a shorted capacitor of polar (Pca21) Hf0.5Zr0.5O2 (001) between Ti-ended TiN(111) electrodes, 8 cation planes thick, ordered alloy, rock-salt TiN strained to fit the film, abrupt single-domain model, polarization counted from cubic fluorite, with 1/2 O removed and 1/2 N added for each outermost cation at its top interface, polarized toward the top interface, at the interface that the polarization points toward | r2SCAN+rVV10 (remark: not checked against measurements; the film became distorted at an interface; the film reconstructed here) | number of contacts per unit area between film O and electrode Ti atoms 11.4 per nm² | length of the shortest contact between oxygen in the film and titanium in the electrode 2.04 Å | ⟨d⟩ of O(film)–Ti(electrode) contacts 2.10 Å | number of contacts per unit area between film N and electrode Ti atoms 11.4 per nm² | length of the shortest contact between nitrogen in the film and titanium in the electrode 2.05 Å | ⟨d⟩ of N(film)–Ti(electrode) contacts 2.15 Å
zero-bias junction of FE HfO₂(001) (Pca2_1) with Ti-terminated TiC(111) on both sides, 8 cation planes thick, rock-salt TiC strained to fit the film, abrupt single-domain model, polarization counted from cubic fluorite, at the interface that the polarization points toward | r2SCAN+rVV10 (remark: not checked against measurements; the film became distorted at an interface; the film reconstructed here) | number of contacts per unit area between film O and electrode Ti atoms 22.9 per nm² | length of the shortest contact between oxygen in the film and titanium in the electrode 2.09 Å | ⟨d⟩ of O(film)–Ti(electrode) contacts 2.24 Å | number of contacts per unit area between film Hf and electrode Ti atoms 25.5 per nm² | length of the shortest contact between hafnium in the film and titanium in the electrode 2.90 Å | ⟨d⟩ of Hf(film)–Ti(electrode) contacts 3.32 Å